| Compound | Case | Method | Remark | XPS chemical shift ΔE_b of the O 1s level relative to its mean in the defect-free film [eV] |
|---|---|---|---|---|
| amorphous InGaZnO4 of low density (5.53 g/cm³) | O atom (neighbours Ga at 1.81 Å (which has 4 O), Zn at 1.92 Å (4 O), In at 2.17 Å (4 O); 3.32 Å from the defect) at an O vacancy (charge 0; the missing O was bonded to 2 In and 1 Ga; nearest metals In at 1.5 Å, Ga at 1.7 Å, In at 2.5 Å, Zn at 3.2 Å and In at 3.5 Å) | HSE06 ΔSCF on r2SCAN geometries | not checked against measurements; a learned potential made the glass | 0.19 |